Calculated properties

TM gives cubic SRO (Pm3̄m, #221) a magnetization M of 0.4 Bohr magnetons per atom. In the lab, SrRuO3 (Pnma) shows a saturation moment per atom of 0.32 μB.
WC predicts that NbW₂Mo₂C₅ (P3m1, #156) has a theoretical bandgap energy of 0.0 eV.
GGA-PBEsol predicts that Ba₂CrVSO₅ (I4mm, #107) (lattice fixed to that of Ba₂CrNbSO₅) has a magnetization M of 0.3 Bohr magnetons per atom.
r²SCAN gives La₃CuGe₃ (Imm2, #44) (-3% biaxial strain parallel to (001)) a lowest optical phonon frequency at Γ (imaginary shown as negative) of 57.53 cm⁻¹.
LDA gives MgSnZn₃O₅ (Imm2, #44) a theoretical bandgap energy of 0.0 eV.
vdW-DF-cx gives Sc₂CuAg (P4/mmm, #123) (remark: doubtful: it includes the strain energy of another functional's geometry) a formation energy of -0.3 eV per atom.
GGA-PBEsol predicts that inverse Heusler Ti₂CoAl has a lowest optical phonon frequency at Γ (imaginary shown as negative) of 163.8 cm⁻¹.
SevenNet-l3i5 (machine-learned potential) predicts that KAg₂PSe₄ (I4̄2m, #121) has an elastic modulus C44 of 9.00 GPa, a Voigt-Reuss-Hill Poisson ratio ν_VRH of 0.366, a speed of sound (longitudinal, polycrystalline) of 2.851 km s⁻¹, a shear sound speed (polycrystalline) of 1.311 km s⁻¹ and an elastic Debye temperature θD of 146.3 K.
GGA-PBEsol predicts that Zn2OS (I-42d) has an elastic Debye temperature θD of 370.0 K.
GGA-PBEsol gives TaIrPtNi (I-4m2) a room-temperature resistivity of 16 μΩ·cm.
PET-OMat-S (machine-learned potential) predicts that Ga₂AsSb (Cm, #8) (uniaxial [100] strain of -1.5%) (remark: without LO-TO splitting) has a maximum zone-center phonon frequency (no LO-TO splitting) of 247 cm⁻¹.
GGA-PBEsol predicts that LiBaAs (P4/nmm, #129) has a volume of 25 Å³ per atom.
HSE gives YRu₂Sb₂ (I4/mmm, #139) a D(E) averaged from about 0.2 eV below to about 0.2 eV above EF of 0.297 states/eV per atom, a Voigt–Reuss–Hill shear modulus of 54.78 GPa, a Young's modulus (Voigt–Reuss–Hill average) of 144.9 GPa, an elastic modulus C11 of 201.8 GPa, an elastic modulus C12 of 114.1 GPa and an elastic modulus C13 of 93.02 GPa.
HSE gives LaPtBN (P4/nmm, #129) a D(E) averaged from about 0.2 eV below to about 0.2 eV above EF of 0.231 states/eV per atom.
r²SCAN predicts that Ba₂TaSnO₆ (P4/mmm, #123) (under uniaxial strain of +1.5% in the [110] direction, other dimensions fixed) has a D(E) averaged from about 0.2 eV below to about 0.2 eV above EF of 0.093 states/eV per atom, an E_strain of 2.692 meV/atom and a uniaxial stress (tension positive) of 3.947 GPa.
r²SCAN+D3(BJ) predicts that SO₂ (sulfur(IV) oxide) (P2₁2₁2₁, #19) (pressure: 4 GPa) has a longest O–X distance (X = first-shell neighbor) of 1.449 Å and a relative volume variation of -19.40 %.
GW (G0W0@r²SCAN) predicts that In₂AlN₃ (I4̄m2, #119) has a theoretical direct band gap of 1.417 eV.
LDA gives CsRb2At3 (P-3m1) (+1% biaxial strain in the (0001) plane) an E_strain of 0.352 meV/atom and an average in-plane normal stress (+ tensile, − compressive) of 0.111 GPa.
HSE gives AlScZr₂ (P4mm, #99) a theoretical bandgap energy of 0.0 eV.
GGA-PBEsol predicts that WMoPt₂ (I4/mmm, #139) has a formation energy of -0.3 eV per atom.
WC predicts that CaAgZnSi₂ (I4̄m2, #119) (+3% biaxial strain parallel to (001)) has a D(E) averaged from about 0.2 eV below to about 0.2 eV above EF of 0.233 states/eV per atom.
r²SCAN predicts that CdPb₅Se₃Te₃ (P3m1, #156) has a lowest optical phonon frequency at Γ (imaginary shown as negative) of 18.81 cm⁻¹.
r²SCAN gives C40 vanadium disilicide (P6₂22, #180) (+0.75% shear, axes [112̄0] and [11̄00]) an average nearest-neighbor distance of 2.471 Å, a minimum first-shell distance around V of 2.488 Å and a longest V–X distance (X = first-shell neighbor) of 2.659 Å.
HISS+SOC gives MgHg4STe4 (I-4m2) a volume of 32 Å³ per atom.